Computed values

Zr2NiSi (space group #11) was studied in r²SCAN, where its average volume per atom equals 17 Å3/atom.
Within r²SCAN, FeCo3Ge (space group #63) is found to have a heat of formation of -0.1 eV/atom.
Within r²SCAN, the (111) surface plane of Ba2LaTaO6 (space group #12) is found to have an ionization energy of 5.5 eV.
Within r²SCAN, the (001) surface of NaBa2O (space group Cmme) is found to have a work function of 2.6 eV.